We ran optB88-vdW//rev-vdW-DF2 on the loss of one Cl atom from adsorbed Al(CH$_3$)$_2$Cl to the Al/Co-terminated CoAl(110) surface, leaving Al(CH$_3$)$_2$* and Cl* (remark: this method puts whole depositions too far uphill) and found that its reaction energy (each species adsorbed separately) is -0.14 eV. We ran RPBE//rev-vdW-DF2 on the dissociation of adsorbed CCHCH$_2$CCCH$_2$CHC into adsorbed CCHCH$_2$CCCHCHC and H on Ir(211) (remark: not checked against measurements) and found that its reaction energy (each species adsorbed separately) is -0.76 eV. We ran rev-vdW-DF2//r²SCAN+rVV10 on the reaction Ge-H* + Si2H6 → Ge-SiH2(SiH3)* + H2 on hydrogen-passivated Si$_{0.5}$Ge$_{0.5}$(100)-(2×1) surface with a single H on every dimer atom (1.22 nm² periodic slab model) (remark: not checked against measurements; one random arrangement of the alloy) and found that its reaction energy (from the separated reactants to the adsorbed products) is -0.53 eV, its reaction energy (from the separated reactants to the separated products) is -0.50 eV and its desorption energy of the gaseous product is 0.03 eV. When the loss of one H atom from adsorbed CH$_3$N(CH)CH$_2$ to the Al/Ir-terminated IrAl(110) surface, leaving CH$_3$N(CH)CH* and H* is calculated with optB88-vdW//rev-vdW-DF2 (remark: not checked against measurements), the reaction energy (each species adsorbed separately) is -0.16 eV. We ran r²SCAN+rVV10//rev-vdW-DF2 on the reaction AlH(N(CH3)2)2* → Al(N(CH3)2)2* + H* on Al-terminated γ-TiAl(110) (remark: this method puts whole depositions too far uphill; the slab's lower magnetic state isn't used) and found that its reaction energy (each species adsorbed separately) is -0.36 eV. When the reaction O-H* + MoO2Cl2 → O-MoO2Cl* + HCl at a full inhibitor layer of acetylacetone (enol) (bound by Hacac + OH* → C5H7O2* + H2O; 3.6 per nm²), less one molecule per cell, on amorphous Al$_2$O$_3$ surface with an OH density of 7.2 nm⁻² (1.11 nm² periodic slab model) is calculated with rev-vdW-DF2//r²SCAN+rVV10 (remark: not checked against measurements; one patch of a glass that a learned potential made; the slab has a lower form), the reaction energy (from the separated reactants to the adsorbed products) is -0.74 eV and the reaction energy (from the separated reactants to the separated products) is -0.64 eV. When Al(CH$_3$)I$_2$* → Al(CH$_3$)I* + I* on the Al-terminated Al$_3$Ti(110) surface is calculated with RPBE//rev-vdW-DF2 (remark: this method puts whole depositions too far uphill), the reaction energy (each species adsorbed separately) is -0.06 eV. When the reaction Al(hfac)(CH3)* → Al(hfac)* + CH3* on Ru(0001) (hfac: hexafluoroacetylacetonate) is calculated with r²SCAN+rVV10//rev-vdW-DF2 (remark: this method puts whole depositions too far uphill), the reaction energy (each species adsorbed separately) is 0.10 eV. When splitting off of C from adsorbed CHCHCHCHC, leaving adsorbed CHCHCHCH, on Si-terminated tetragonal MoSi$_2$(112) is calculated with RPBE//rev-vdW-DF2 (remark: not checked against measurements; the surface itself rearranges), the reaction energy (each species adsorbed separately) is 1.16 eV. When the reaction Pt(CH3)2(cod)* → Pt(cyclo[CH2CH2CHCHCH2CHCHCH])(CH3)2* + H* on Si-terminated PtSi(011) (axes b < a < c) (cod: 1,5-cyclooctadiene) is calculated with RPBE//rev-vdW-DF2 (remark: this method puts whole depositions too far uphill), the reaction energy (each species adsorbed separately) is -0.57 eV. We ran optB88-vdW//r²SCAN+rVV10 on the reaction Ru(tmm)(CO)3 → C7H5O3Ru* + H* (by C-H scission; Ru(tmm)(CO)3 = tricarbonyl(trimethylenemethane)ruthenium) on Cu$_2$O(100) model of the Cu native oxide, with 5.6 bridging OH sites per nm² (1.43 nm² periodic slab model) (remark: not checked against measurements) and found that its reaction energy (from the separated reactants to the adsorbed products, with the surface annealed) is -0.18 eV. We ran RPBE//rev-vdW-DF2 on cyclo[C(CH$_2$CH$_3$)(SiH$_2$)CHCHCHCH]* → cyclo[C(CH$_2$CH$_3$)(SiH)CHCHCHCH]* + H* on the Si-terminated (111) surface of CoSi$_2$ (remark: not checked against measurements) and found that its reaction energy (each species adsorbed separately) is -0.69 eV. We ran r²SCAN+rVV10 on the reaction [C2H3O2]* + MoOF4 → F* + [C2H3O2]MoOF3 at a full inhibitor layer of acetic acid (bound by AcOH + NH2* → C2H3O2* + NH3; 4.3 per nm²), less one molecule per cell, on amorphous Si$_3$N$_4$ with 4.3×10¹⁴ cm⁻² NH$_2$ and 4.3×10¹⁴ cm⁻² NH (1.16 nm² periodic slab model) (remark: not checked against measurements; its edge-sharing tetrahedra may be unusually reactive; one patch of a glass that a learned potential made; the slab has a lower form) and found that its reaction energy (from the separated reactants to the adsorbed products) is -1.16 eV and its reaction energy (from the separated reactants to the separated products) is -0.36 eV. We ran r²SCAN+rVV10 on the reaction OH* + PhPO3H2 → C6H6O3P* + H2O (PhPO3H2 = phenylphosphonic acid) on amorphous HfO$_2$ surface with an OH density of 6.7 nm⁻² (1.19 nm² periodic slab model) (remark: not checked against measurements; one patch of a glass that a learned potential made) and found that its reaction energy (from the separated reactants to the adsorbed products) is -2.25 eV and its reaction energy (from the separated reactants to the separated products, with the surface annealed) is -1.06 eV. We ran RPBE//rev-vdW-DF2 on bond scission in adsorbed cyclo[CH$_2$CH$_2$CHCHCH] yielding CpH(ads) and H(ads) on NiSi(111) with a terminating layer of Ni and Si (remark: not checked against measurements) and found that its reaction energy (each species adsorbed separately) is 0.45 eV. When the reaction H2O* + Cl* → HCl* + OH* on Mo(110) is calculated with optB88-vdW//rev-vdW-DF2 (remark: not checked against measurements), the reaction energy (each species adsorbed separately) is 1.01 eV.